Compound & Symmetry & Case & Method & Mean atomic volume [Å^3/atom] \\
\hline
Zr2VN3 & Immm & +0.5% uniaxial strain along [100] & PBEsol & 11 \\
Zr$_2$GeC MAX phase & P6$_3$/mmc & - & PBEsol & 16 \\
CaPdPO$_6$ & P312 & - & TM & 11 \\
CrRu$_2$MgZn & Pmmn & +0.75% biaxial strain in the (100) plane & SevenNet-0 (machine-learned potential) & 14 \\
YZr$_2$Al$_4$ & I4/mmm & - & MACE-MPA-0 (machine-learned potential) & 20 \\
PoBiBr & P3m1 & - & PET-MAD-S 1.6+D3(BJ) (machine-learned potential) & 35 \\
YCoIn$_5$ & P4/mmm & - & PET-OMat-S (machine-learned potential) & 23 \\
La$_2$Ir$_3$CuGa$_4$ & P-4m2 & -1% biaxial strain in the (110) plane & HSEsol & 18 \\